[WC] GeSiN2O (space group P21, No. 4): calculated smallest direct gap = 3.888 eV
[DFT (r2SCAN)] In2Ga3AlSb2As4 (space group Cm, No. 8): mean distance from As to its 4 nearest neighbours = 2.544 Å, mean distance from Sb to its 4 nearest neighbours = 2.679 Å
[DFT-PBE] LiAg2Ga(1 1 0) surface (space group Fm-3m, No. 225), d_slab = 6.8 Å: mean distance to the nearest neighbour = 2.727 Å, distance between the film's outermost nuclei = 4.767 Å, shortest distance between two atoms = 2.680 Å
[DFT-PBEsol] LiFeF3 (space group P213, No. 198), neutral vacant Li site, 40-atom supercell: net spin moment of the cell = 33 μB, largest spin moment on one atom = 3.769 μB
[DFT (r2SCAN)] WMo (space group Imma): density of states within about 0.4 eV of the Fermi level = 0.509 states/eV per atom
[SCAN] cubic VC, Ti replacing vanadium, 1 out of 16 (remark: doubtful: it includes the strain energy of another functional's geometry): substitution energy = -0.94 eV
[HSE06@PBE] GaN, neutral vacant Ga site, 36-atom supercell: calculated widest gap near the Fermi level = 1.077 eV, calculated gap between filled and empty levels = 0.468 eV, largest spin moment on one atom = 0.239 μB; vs lab value: undoped GaN (P63mc): band gap 3.42 eV (direct)
[PET-MAD-S 1.6 (machine-learned potential)] ordered Hf0.5Zr0.5O2(0 1 0) surface (space group Pmmn, No. 59), d_slab = 5.4 Å: surface energy = 1.98 J/m²